Computed values

Formula & Space group & System & Theory & Result & expt. \\
\hline
fluorite CdF2 & Fm-3m & - & PBEsol & a-axis length 5.396 Å; density 6.358 g/cm³; mean nearest-neighbor separation 2.337 Å; average distance between Cd and its 8 nearest neighbours 2.337 Å & a = 5.39 Å (cF12), density 6.382 g/cm³ (293 K) \\
Y6ScGaN8 & C2/m & O substituting for N (site 3 of 4), 12.5% O & r2SCAN & a-axis length 22.21 Å; unit-cell parameter b 3.428 Å; cell length c 5.817 Å; mean dopant-site bond length (CN = 6) 2.535 Å; change in average atomic volume 1.541 % & - \\
diarsenic triselenide & R-3m & - & PBE+D3(BJ) & a-axis length 3.773 Å; cell length c 27.18 Å; density 5.751 g/cm³; mean nearest-neighbor separation 2.659 Å; mean spacing of neighbouring layers 9.060 Å & As2Se3 (amorphous): density 4.63 g/cm³ \\
ordered Hf0.5Zr0.5N & C2/m & - & PBE & a-axis length 10.70 Å; unit-cell parameter b 3.226 Å; cell length c 5.605 Å; lattice angle β of the conventional cell 100.1 deg & - \\
ordered CuIn0.5Al0.5O2 & P-3m1 & - & r2SCAN & a-axis length 3.067 Å; cell length c 11.54 Å; density 5.880 g/cm³; mean nearest-neighbor separation 1.897 Å; shortest interatomic distance d_min 1.841 Å & - \\
ordered Hg0.2Zn0.8S & R3m & - & PBEsol & a-axis length 3.846 Å; cell length c 47.70 Å & - \\
4H-zinc monosulfide & - & Au replacing Zn (site 1 of 2), 25% Au & PBEsol & a-axis length 3.818 Å; cell length c 12.57 Å; mean dopant-site bond length (CN = 4) 2.394 Å; change in average atomic volume 3.063 % & - \\
ZrTa2C3 & P-3m1 & - & PBE & a-axis length 3.213 Å; cell length c 7.884 Å; density 11.53 g/cm³; mean nearest-neighbor separation 2.256 Å; shortest interatomic distance d_min 2.238 Å & - \\
wurtzite GeC & P63mc & - & PBEsol & a-axis length 3.219 Å; cell length c 5.298 Å; density 5.915 g/cm³; mean nearest-neighbor separation 1.973 Å; average distance between Ge and its 4 nearest neighbours 1.976 Å & - \\
CoPtSi2 & Pmc21 & In replacing Si (next to 4 Co, 2 Pt and 2 Si), 12.5% In & PBE & a-axis length 3.396 Å; unit-cell parameter b 6.078 Å; cell length c 5.432 Å; mean dopant-site bond length (CN = 8) 2.674 Å; change in average atomic volume 4.059 % & - \\
cubic gallium monophosphide & - & Ge replacing P, 25% Ge & PBEsol & a-axis length 5.504 Å; mean dopant-site bond length (CN = 4) 2.417 Å; change in average atomic volume 3.610 % & - \\
O3-type sodium thiochromite & R-3m & - & r2SCAN & a-axis length 3.578 Å; cell length c 19.34 Å; density 3.233 g/cm³; mean nearest-neighbor separation 2.535 Å; shortest interatomic distance d_min 2.437 Å & a = 3.534, c = 19.49 Å (CsCl2I type), density 3.3 g/cm³ (caswellsilverite, calculated from cell, X-ray) \\